Simulation summary

With harmonic transition-state theory on RPBE//rev-vdW-DF2, we obtain for the elementary step BC* → C* + B* over Rh(111) a log10 of the forward rate constant in s⁻¹ (200 °C) of 3.8, a log10 of the forward rate constant in s⁻¹ (300 °C) of 5.4, a log10 of the forward rate constant in s⁻¹ (400 °C) of 6.6 and a log10 of the backward rate constant in s⁻¹ (300 °C, per site at unit coverages) of 3.7.